* Mn2Ge (space group P63/mmc), +1% biaxial strain in the (0001) plane, other dimensions held: r2SCAN wavenumber of the lowest-lying optical phonon at the Brillouin zone centre (negative if imaginary) 112.9 cm-1
* WO3 (space group P4/nmm), +3% shear strain between [001] and [110]: vdW-DF3-opt1 (remark: without LO-TO splitting) highest phonon wavenumber at q = 0 (without LO–TO splitting) 1038 cm-1
* monoclinic ordered CdGeP1.5Sb0.5 (space group C2): r2SCAN0 computed smallest valence-to-conduction band gap at the same k-point 1.826 eV
* orthorhombic BiSbO3 (space group Pna21), ε_[100] = -3%, uniaxial: SevenNet-0 (machine-learned potential) V/N 18.1 Å³/atom
* trigonal Re3MoSe2Te6 (space group P3m1): rVV10 DOS within ~0.4 eV of EF 0.671 states/eV per atom, spin polarization near the Fermi level 14.47 %, max. atomic spin moment ms 0.647 Bohr magnetons
* monoclinic Sr2ZnI6 (space group C2/m): rVV10 bulk modulus 23 GPa
* La4O4TeS (space group Cmmm): r2SCAN directionally averaged lattice thermal conductivity κL at room temperature 2.753 W/m-K, orientation-averaged phonon thermal conductivity at room temperature for isotopically pure material 2.760 W/m-K
* hexagonal Hf6PtAl2 (space group P-62m), P = 8 GPa: HSEsol V/N 18.8 Å³/atom
* CoGeN2 (space group P63/mmc): MACE-MPA-0 (machine-learned potential) (remark: doubtful: it relaxed to a cell whose proportions differ from the given one's by over 8%) VRH shear modulus G 39.35 GPa, polycrystalline Young's modulus (Hill) 103.3 GPa, single-crystal elastic constant C11 99.98 GPa, single-crystal elastic constant C12 69.75 GPa, single-crystal elastic constant C13 61.85 GPa, single-crystal elastic constant C33 324.4 GPa
* FeNiF6 (space group R-3): PBEsol E_f -1.85 eV per atom
* hexagonal Sc2SbBi (space group P63/mmc), under biaxial strain of +1% in the (0001) plane: SevenNet-l3i5 (machine-learned potential) wavenumber of the lowest-lying optical phonon at the Brillouin zone centre (negative if imaginary) 47.21 cm-1
* orthorhombic Mg3Sc6HfTi2 (space group Cmmm): PET-MAD-S 1.6 (machine-learned potential) E_f 0.04 eV per atom
* monoclinic YInGe2O7 (space group C2): r2SCAN E_f -2.34 eV per atom
* GaAlN2 (space group R-3m), at 6 GPa: PET-OMAD-S (machine-learned potential) wavenumber of the lowest-lying optical phonon at the Brillouin zone centre (negative if imaginary) 143.7 cm-1, directionally averaged lattice thermal conductivity κL at room temperature 16.14 W/m-K, phonon thermal conductivity perpendicular to the c-axis at room temperature 17.75 W/m-K, phonon thermal conductivity along the c-axis at room temperature 12.94 W/m-K, orientation-averaged phonon thermal conductivity at room temperature for isotopically pure material 16.24 W/m-K
* defect chalcopyrite CdAl2Te4: PET-OMat-S (machine-learned potential) E_f -0.48 eV per atom
* AuCuGa2O4 (space group P-6m2): PBEsol E_f -1.30 eV per atom
* tetragonal TiZn2Al (space group P4/mmm): HSE06 E_f -0.33 eV per atom
* hexagonal SrPt2Cd3 (space group P6/mmm): mBEEF V/N 22.0 Å³/atom
* orthorhombic Pd2B (space group Pnnm), ε_[001] = +1%, uniaxial: PET-OMat-S (machine-learned potential) wavenumber of the lowest-lying optical phonon at the Brillouin zone centre (negative if imaginary) 72.03 cm-1
* Ga2BNP2 (space group Cm): r2SCAN hole conductivity effective mass (directional harmonic mean) 0.290 m_e
* cubic SnY3C (space group Pm-3m): HSE06 DOS within ~0.2 eV of EF 0.412 states/eV per atom
* tetragonal ScPdCuGe2 (space group I-4m2), -3.6% equibiaxial strain in (001), other strain components zero: HSE06 (remark: without LO-TO splitting) highest phonon wavenumber at q = 0 (without LO–TO splitting) 344 cm-1
* tetragonal Si7C (space group P-4m2), under biaxial strain of +1% in the (001) plane: optB88-vdW DOS within ~0.2 eV of EF 0.027 states/eV per atom, elastic strain energy 2.048 meV per atom, mean in-plane stress σ∥ (positive = tensile) 1.771 GPa
* tetragonal CaTiPt2In (space group I-4m2): PET-MAD-S 1.6 (machine-learned potential) wavenumber of the lowest-lying optical phonon at the Brillouin zone centre (negative if imaginary) 79.17 cm-1